Computed values

We ran binary-encounter-Bethe (BEB) theory on G0W0 levels//ωB97X-D3(BJ) on gaseous SeH(CF3) (name: hydrido(trifluoromethyl)selenium) (remark: not checked against measurements) and found that its Maxwellian EII rate coefficient at kT_e = 2 eV is 1.6e-16 m³/s, its Maxwellian EII rate coefficient at kT_e = 3 eV is 1.3e-15 m³/s, its Maxwellian EII rate coefficient at kT_e = 5 eV is 9.1e-15 m³/s and its Maxwellian EII rate coefficient at kT_e = 10 eV is 5.2e-14 m³/s. We ran transition-state theory with Eckart tunneling on PBE0-D3(BJ)//ωB97X-D3(BJ) on the reaction of Rh(CH₃O)₂Cl with CH₃OH to form Rh(CH₃O)₃ and HCl in the gas phase (remark: the same calculation in ωB97M-V missed its lab check on rates) and found that its log₁₀ of the second-order rate constant (cm³ molecule⁻¹ s⁻¹) in the infinite-pressure limit at 100 °C is -22.0, its log₁₀ of the second-order rate constant (cm³ molecule⁻¹ s⁻¹) in the infinite-pressure limit at 200 °C is -20.4, its log₁₀ of the second-order rate constant (cm³ molecule⁻¹ s⁻¹) in the infinite-pressure limit at 300 °C is -19.3 and its log₁₀ of the second-order rate constant (cm³ molecule⁻¹ s⁻¹) in the infinite-pressure limit at 400 °C is -18.5. We ran harmonic transition-state theory on RPBE//rev-vdW-DF2 on PF₃(a) → PF₂(a) + F(a) on the Rh(100) facet and found that its log10 of the rate constant of the forward reaction in s⁻¹ at 200 °C is 1.5, its log10 of the rate constant of the forward reaction in s⁻¹ at 300 °C is 3.4, its log10 of the rate constant of the forward reaction in s⁻¹ at 400 °C is 4.8, its lg(k_rev/s⁻¹) at 300 °C, site-normalised, unit coverages is 5.1 and its log10 of the reaction probability per incident gas molecule at 300 °C is -2.6. We ran DFT-PBEsol on H diffusion along the coincidence interface of Cu(111) with Ti(0001) (matched at 4:3 surface cells, rotated by 30°, Ti strained by -0.6% and -0.6%) (remark: the same calculation in r2SCAN missed its lab check; an idealized interface; the defect probably lies lower away from the interface) and found that its energy of the segregated solute minus that at its most stable site in bulk Cu is -0.65 eV. We ran r2SCAN+rVV10 on the reaction Br* + H* → HBr(g) (recombinative desorption) at neighbouring atoms of two dimers in one row (Ge-Br and Sn-H) on otherwise H-terminated Ge(001)-(2×1) (2.56 nm² cell) (remark: this method missed its lab check on barriers; the saddle may be that of another motion) and found that its reaction barrier is 1.76 eV, its backward barrier from the adsorbed products is 0.00 eV and its overall reaction barrier, maximum energy rise from any state to a subsequent state, including product desorption is 2.12 eV. We ran r2SCAN molecular dynamics on a recoiling Si atom in Si2N2O (sinoite structure, axes c < b < a, bonded to 3 N and 1 O, 200-atom cell at 0 K, kicked along [-0.25 0.69 1], 46° from pointing at a bonded neighbour, on a line that passes 0.5 Å from the O atom 3.3 Å ahead) (remark: not checked against measurements) and found that its total formation energy of the relaxed defects left by a recoil of 46.9 eV is 8.22 eV and its total formation energy of the relaxed defects left by a recoil of 51.4 eV is 7.47 eV. When Na/Sc co-substituted wurtzite ZnO with cation-site fractions of 8.33% Na and 8.33% Sc (stress-free, one quasi-random Zn40Na4Sc4O48 cell) is calculated with DFT-HSE06 (remark: not checked against measurements), the cell parameter a is 3.306 Å and the lattice constant c is 5.219 Å. We ran HISS on a nearest-neighbor Mg(Zn)–Fᵢ pair in GaInO₄Zn [P2/m, no. 10] (with its cations ordered, net spin 2 μB at charge +1 and 1 μB at charge 0, in a metastable form at charge 0) (remark: the same atoms are lower as another defect; the spin is unsure) and found that its mass-weighted atomic displacement between the relaxed +1 and 0 charge states is 4.26 amu^½ Å and its largest atomic displacement between the +1 and 0 charge states is 0.44 Å.